First-principles data

When YLiGa (C2/m) is calculated with PBEsol, the calculated VBM–CBM gap is 0.00 eV.
We ran PBEsol on TaW$_{7}$ (Immm) and found that its calculated VBM–CBM gap is 0.00 eV.
We ran PBEsol+SOC on BiGaO$_{3}$ (R-3c) and found that its calculated VBM–CBM gap is 2.07 eV.
We ran r2SCAN-L on Ti3GaC (Pm-3m) (-3% biaxial strain in the (001) plane) and found that its calculated VBM–CBM gap is 0.00 eV.
When gadolinium ditelluride (P4/nmm) (uniaxially strained by +2% along [001]) is calculated with N12-SX, the calculated VBM–CBM gap is 0.00 eV.
When CeFeC2 (Cc) is calculated with HISS, the calculated VBM–CBM gap is 0.59 eV.
We ran MS0 on MnV$_{2}$S$_{6}$ (C2/m) (remark: doubtful) and found that its calculated VBM–CBM gap is 0.00 eV.
We ran PBEsol+D3(BJ) on neon (Im-3m) and found that its calculated VBM–CBM gap is 11.75 eV. Experimentally, Ne (solid, Fm-3m) has a band gap of 21.4 eV (single crystal).